Simulation summary

Ag3As2Ba in C2/m | r2SCAN | calculated band gap 0.00 eV
titanium(III) oxyfluoride in P4_12_12 | r2SCAN+U | E above hull 23 meV atom⁻¹ | ρ_calc 3.91 g cm⁻³; vs experiment: TiOF (rutile, P42/mnm): density = 4.22 g/cm³ (X-ray density, X-ray cell)
Rb3Pm2TmSe6 in C2/m | r2SCAN+rVV10 shifted to the HSE06 gap (remark: 4f levels left out) | direct absorption onset at α = 1 μm⁻¹ 3.35 eV | calculated excess of the optical onset over the energy gap 0.68 eV | direct absorption onset at α = 10 μm⁻¹ 3.46 eV | linear absorption coefficient (direct transitions, 589 nm) 0.00 per μm | theoretical maximum power conversion efficiency of a 0.5 μm thick solar cell from direct absorption 1.6 %
K3CrPu2Te6 in C2/m | r2SCAN+rVV10 | distance between the nearest chromium and tellurium atoms 2.85 Å | distance between the nearest plutonium and tellurium atoms 3.12 Å | distance between the nearest potassium and tellurium atoms 3.43 Å
Au7Ga in Fm-3m | r2SCAN | electronic density of states N(E_F) with SO coupling 0.34 per eV per atom
Sc2Ru3Si5 in Ibam | r2SCAN | E_f -0.81 eV/atom
Ag2Ga5Mg12 in C2/m | r2SCAN | electronic density of states at the Fermi level N(E_F) 0.31 per eV per atom
Cu2In2IrPdTi2 in P-4m2 | r2SCAN | ρλ product along the least favorable axis 17.8 ×10⁻¹⁶ Ω m²